{"formula": "ScCl₂F", "sg": "Immm", "xc": "DFT (r2SCAN)", "electronic permittivity": 2.92, "lowest optical vibration [cm⁻¹]": 104, "highest vibration at Γ, with the longitudinal shift [cm⁻¹]": 592, "largest principal refractive index": 1.85, "largest principal Born charge of Sc [e]": 4.56}
{"formula": "NaHoTi₂O₆", "sg": "Pmn2₁", "xc": "DFT (r2SCAN)", "electronic permittivity": 5.50, "lowest optical vibration at Γ [cm⁻¹]": 98, "highest vibration at Γ, with the longitudinal shift [cm⁻¹]": 814, "mean frequency of the polar vibrations [cm⁻¹]": 156}
{"formula": "Li2GeTe2", "sg": "P-3m1", "xc": "DFT (r2SCAN)", "electronic permittivity": 13.64}
{"formula": "PbBiO2Cl", "sg": "Cmcm", "xc": "hybrid DFT (HSE06)", "electronic permittivity": 4.91, "lowest optical vibration at Γ [cm⁻¹]": 64, "highest vibration at Γ, with the longitudinal shift [cm⁻¹]": 574}